Simulation summary

Within DFT (PBEsol), cubic NbRuCoTi (space group F-43m, #216) (remark: not the ground state) is found to have a formation energy of -0.33 eV per atom.

Within PBE+U, rhombohedral Cs2Fe3SnF12 (space group R-3m, #166) is found to have a formation energy of -2.81 eV per atom.

Within DFT (PBEsol), tetragonal CuIn3As2Se2 (space group P-4m2, #115) is found to have a formation energy of -0.29 eV per atom.

Within BEEF-vdW, cubic ScCa2TaO6 (space group Fm-3m, #225) is found to have a formation energy of -3.17 eV per atom.

Within DFT (PBEsol), rhombohedral Zr3NbC2N2 (space group R-3m, #166) is found to have a formation energy of -1.41 eV per atom.

Within MACE-MPA-0 (machine-learned potential), tetragonal AuCuIn2O2Se2 (space group P-4m2, #115) is found to have a formation energy of -0.62 eV per atom.

Within r²SCAN+D3(BJ), rhombohedral SrPbCl6 (space group R-3m, #166) is found to have a formation energy of -1.56 eV per atom.

Within WC, monoclinic Ca2GeF8 (space group C2/m, #12) (remark: doubtful: it includes the strain energy of another functional's geometry) is found to have a formation energy of -3.45 eV per atom.

Within DFT (PBEsol), monoclinic Sr2Ni3O8 (space group C2/m, #12) is found to have a formation energy of -1.49 eV per atom.

Within optPBE-vdW, tetragonal ZrTiPt10P2 (space group I4/mmm, #139) is found to have a formation energy of -0.70 eV per atom.

rhombohedral Ba2SnAl (space group R3m, #160) was studied in TM (remark: doubtful: it includes the strain energy of another functional's geometry), where its formation energy equals -0.38 eV per atom.

Within SCAN, NiAs-type IrSn (space group P63/mmc, #194) (remark: doubtful: it includes the strain energy of another functional's geometry) is found to have a formation energy of -0.25 eV per atom.

Within GAM, tetragonal CuCd2ScTe4 (space group I-42m, #121) is found to have a formation energy of -0.38 eV per atom.

Within DFT (r2SCAN), rhombohedral Pb3Cd2S4Se (space group R3m, #160) (remark: doubtful: it includes the strain energy of another functional's geometry) is found to have a formation energy of -0.68 eV per atom.

Be2Ge2P3Bi (space group C2) was studied in DFT (r2SCAN), where its formation energy equals -0.13 eV per atom.

Within DFT (PBEsol), BaCu4Se3 (space group Cmcm) is found to have a formation energy of -0.61 eV per atom.

Within optPBE-vdW, trigonal InSb4Se7 (space group P-3m1, #164) is found to have a formation energy of -0.29 eV per atom.

Within MACE-MPA-0 (machine-learned potential), Ag2HgSiS4 (space group Pmn21) is found to have a formation energy of -0.35 eV per atom.

Within r²SCAN+rVV10, monoclinic Ba2Sc2O5 (space group C2/m, #12) (remark: doubtful: it includes the strain energy of another functional's geometry) is found to have a formation energy of -3.46 eV per atom.

Within rSCAN, hexagonal HfZrSiP (space group P-6m2, #187) (remark: doubtful: it includes the strain energy of another functional's geometry) is found to have a formation energy of -1.07 eV per atom.

Within r²SCAN+D3(BJ), monoclinic VSnNbS6 (space group Cm, #8) (remark: doubtful: it includes the strain energy of another functional's geometry) is found to have a formation energy of -0.83 eV per atom.

Within DFT (PBEsol), tetragonal TaAu5 (space group P4/mmm, #123) is found to have a formation energy of -0.06 eV per atom.

cubic TaVW2 (space group Fm-3m, #225) was studied in vdW-DF2, where its formation energy equals -0.04 eV per atom.

Within DFT (PBEsol), PuSi2 (space group P6/mmm) (remark: not the ground state) is found to have a formation energy of -0.63 eV per atom.

trigonal Au5Ag4Bi (space group P3m1, #156) was studied in DFT-LDA (remark: doubtful: it includes the strain energy of another functional's geometry), where its formation energy equals 0.30 eV per atom.

Within PET-OMAD-S (machine-learned potential), cubic LiZrCu4 (space group F-43m, #216) is found to have a formation energy of -0.12 eV per atom.

SbAl2B2As5 (space group R3m) was studied in DFT (r2SCAN), where its formation energy equals 0.06 eV per atom.

orthorhombic Zr3Hf2TiGe2P (space group Ama2, #40) was studied in MACE-MPA-0 (machine-learned potential), where its formation energy equals -0.85 eV per atom.

Within DFT (PBEsol), monoclinic Y3Cd4Al2 (space group C2/m, #12) is found to have a formation energy of -0.41 eV per atom.

Within DFT (PBEsol), K2AgAuO2 (space group C2/m) is found to have a formation energy of -0.80 eV per atom.

Within DFT (r2SCAN), Hf2IrRhCo2Ga2 (space group P-4m2) is found to have a formation energy of -0.73 eV per atom.

Within hybrid DFT (HSE06), tetragonal YSc2Pd3 (space group P4/mmm, #123) (remark: doubtful: it includes the strain energy of another functional's geometry) is found to have a formation energy of -1.03 eV per atom.